We ran DFT-r2SCAN on AuTaCl6 in R-3 and found that its electron band mass is 0.86 mₑ.